Crystal	System	Functional	Remark	Infrared intensity (per cell, field normal to the surface) [km/mol]
α-cristobalite SiO2(101) with 4.9 single silanols per nm²	band of the Hf-O stretch of O bonded to C and Hf (mixed with the O-C stretch of CH3 bonded to O; 2 modes per cell) at the reacting site before the step O-Hf(OMe)3* → O-HfH(OMe)2* + H2C=O (earlier: Hf(OMe)4 monomer binds at O-H and loses OMe as MeOH), 1.6 nm² cell	r2SCAN+rVV10	not checked against measurements; less sure, as it couples to atoms that were held	32